Computed values

Calculations on Ti₃VFe₄ [No. 123] with MACE-MPA-0 (machine-learned potential) yield a formation energy of -0.33 eV per atom.